{"formula": "Si: the Si(001) surface with 1 Ga and 3 H added, structure 86a3ac", "xc": "PBEsol", "total energy change from the initial state [eV]": 0.09}